Computed values

At the r²SCAN level, Ge substituting for C in B6C in R-3m (1 in 8) shows a lattice parameter along the a axis of 5.569 Å, a c-axis length of 12.23 Å, an average distance from the impurity site to the 3 nearest atoms of 2.012 Å and a ΔV/V (per-atom volumes) of 1.115 %.
According to r²SCAN, a neutral manganese-on-lanthanum antisite defect in LaMnGe in P4/nmm (24 atoms/cell) (remark: doubtful: it relaxed to a cell whose proportions differ from the given one's by over 8%) has an electronic DOS in a window of about ±0.4 eV centered on the Fermi energy of 0.633 states/eV per atom, a spin polarization near EF of -43.84 %, a total magnetic moment per cell of 35.95 μB and a highest spin magnetic moment among all atomic sites of 4.518 μB.
In the lab, CuGaTe2 (I-42d) shows a = 6.013, c = 11.92 Å (chalcopyrite) and a density of 5.99 g/cm³ (chalcopyrite). At the PBEsol level, chalcopyrite copper gallium telluride shows a lattice parameter along the a axis of 5.988 Å, a c-axis length of 11.96 Å, a crystal density of 6.017 g/cc, an average distance from each atom to its closest neighbor of 2.567 Å and a min. internuclear distance of 2.542 Å.
According to r²SCAN, Zn substituting for Cu (8-fold site) in Sr5Cu3 in Fmmm (1 in 12) has a substitution energy of -0.6 eV.
At the MS1 level, a neutral aluminum-site vacancy (12-fold site) in AgGa₄Al₃ in P1̄ (32-atom supercell, elemental reference states) (remark: doubtful: it includes the strain energy of another functional's geometry) shows an E_f of 0.4 eV.
At the HISS level, Hf₃NbCN₂ in I4mm shows an electronic DOS in a window of about ±0.4 eV centered on the Fermi energy of 0.325 states/eV per atom.
At the PBEsol level, substitutional rubidium on the barium site in BaMgAg₂In₂ in C2/m (1 out of 4) shows a substitution energy of 1.3 eV.
At the r²SCAN+D3(BJ)-ATM level, a neutral selenium-site vacancy (site 3 of 3) in Ga₄Se₃S in P6̄m2 (48-atom supercell, elemental reference states) shows an E_f of 3.1 eV.